Calculated properties

DFT (PBEsol) predicts that the orthorhombic Sr$_2$Zn$_3$O$_5$ (010) surface in Immm (film thickness 4.2 Å) has a surface energy per unit area of 0.74 J m-2.
HSE06 hybrid DFT gives the orthorhombic BaRu$_2$Ge$_2$ (100) surface in Fddd (film thickness 9.5 Å) (remark: doubtful: it includes the strain energy of another functional's geometry) a surface energy per unit area of 1.40 J m-2.
r2SCAN+SOC predicts that the (11-20) surface of Ru in R-3m (5.4 Å film) (remark: doubtful: it includes the strain energy of another functional's geometry) has a surface energy per unit area of 3.37 J m-2.
MACE-MPA-0 (machine-learned potential) gives the orthorhombic Cu$_2$GeSe$_3$ (010) surface (film thickness 17.5 Å) a surface energy per unit area of 0.29 J m-2.
r2SCAN+rVV10 predicts that the (10-10) surface of SrNiCu2 in R-3m (5.9 Å film) has a surface energy per unit area of 1.57 J m-2.
SG4 predicts that the (001) surface of ZrBi in P4/nmm (12.6 Å film) has a surface energy per unit area of 0.35 J m-2.
r2SCAN meta-GGA predicts that the trigonal SrCa$_3$Cu$_4$ (11$\bar{2}$0) surface in P3m1 (film thickness 10.4 Å) has a surface energy per unit area of 0.79 J m-2.
DFT-LDA predicts that the tetragonal Mn$_2$ZrGe$_2$ (100) surface in I4/mmm (film thickness 5.6 Å) (remark: doubtful: it includes the strain energy of another functional's geometry) has a surface energy per unit area of 2.54 J m-2.